DFT results

Calculations on Cs3RbBr4F4 in Amm2 with mBEEF (remark: doubtful: it includes the strain energy of another functional's geometry) yield a RbBrF–CsBrF mixing energy (I4/mmm endmembers as reference) of 5.169 meV atom⁻¹.